DFT results

[r2SCAN meta-GGA] Mn1 Rh1 Zr2 [Immm, No. 71]: average DOS within approximately ±0.4 eV of the Fermi level = 0.489 states/eV per atom, configurational energy relative to the ordered P4/mmm structure containing 33% unlike pairs = 43.02 meV/atom
[MACE-MPA-0 (machine-learned potential)] Pb3Cd2Te5 [R-3m]: bulk modulus = 41 GPa
[PBEsol+DMFT] Al1 C2 Fe6 Sn1 [Fm3̄m, No. 225]: largest long-lived d-shell local moment in the paramagnetic state = 0.872 μB, max. d-shell μ_inst = 1.922 μB, mass enhancement m*/m = 2.335
[HSE06+D3] C4H9PO4Te [Pc]: mean atomic volume = 12 Å³ per atom
[r2SCAN meta-GGA] Hg2 Pb3 S8 Zn3 [P3m1, No. 156]: harmonic mean of the directional hole effective masses = 0.428 m0
[SevenNet-l3i5 (machine-learned potential)] Co6 Rh1 Ru3 [P3m1, No. 156], uniaxial strain ∥ [11̄00]: +1.5%: energy relative to the unstrained structure = 1.784 meV/atom, σ_uniaxial (tensile > 0) = 3.065 GPa
[PBEsol+DMFT] Co1 Ir1 [Pm3̄m, No. 221] (remark: not the ground state): largest long-lived d-shell local moment in the paramagnetic state = 1.011 μB, max. d-shell μ_inst = 1.710 μB, mass enhancement m*/m = 2.305
[MACE-MPA-0 (machine-learned potential)] Ca1 Hf1 N2 O8 [P3̄, No. 147]: elastic constant C11 = 88.03 GPa, elastic constant C12 = 57.32 GPa, elastic constant C13 = 47.27 GPa, elastic constant C33 = 102.1 GPa, elastic constant C44 = 2.39 GPa
[WC] CaAuSb [P63mc] (remark: doubtful: it relaxed to a cell whose proportions differ from the given one's by over 8%): average DOS within approximately ±0.2 eV of the Fermi level = 0.048 states/eV per atom
[HSEsol] Ag2 Co2 Rh3 [Cm, No. 8] (remark: doubtful: the cell isn't fully relaxed): average DOS within approximately ±0.2 eV of the Fermi level = 0.425 states/eV per atom, degree of spin polarisation around EF = -46.15 %, largest atomic spin magnetic moment = 2.295 μB
[PET-OMat-S (machine-learned potential)] Cu3 Ni3 V2 [Pmmm, No. 47]: mean atomic volume = 12 Å³ per atom
[r2SCAN meta-GGA] Cd3 Hg2 S5 [Imm2, No. 44]: electron band mass = 0.09 m0
[HSE06 hybrid DFT] Ge2 Hf1 [P6/mmm, No. 191] (remark: doubtful: it includes the strain energy of another functional's geometry): total energy with respect to the Cmcm structure = 612.4 meV/atom
[rev-vdW-DF2+SOC] Co2Ni2GeSi [P4mm]: computed Eg = 0.0 eV
[DFT (PBEsol)] Li3 P1 S1 Se3 [Cm, No. 8] (remark: without LO-TO splitting): top zone-centre optical mode = 509 1/cm
[SevenNet-l3i5 (machine-learned potential)] Mo2 Ta1 [Cmmm, No. 65]: formation energy = -0.2 eV per atom